Calculated properties

According to WC, Cu2GeS2Te (No. 44) has a shear modulus (Hill average) of 29.80 GPa, a Young's modulus (Hill average) of 78.65 GPa, a Poisson's ratio (Hill average) of 0.320, a longitudinal speed of sound in a polycrystal of 4.654 km/s, a transverse speed of sound in a polycrystal of 2.397 km/s and an elastic Debye temperature of 290.2 K.
At the CHGNet 0.3.0+D3(BJ) (machine-learned potential) level, lutetium iodide (LuI3) (No. 176) (shear strain of +1.8% between the [0001] and [11-20] directions) shows an energy relative to the unstrained cell of 0.143 meV/atom and a shear stress of 0.055 GPa.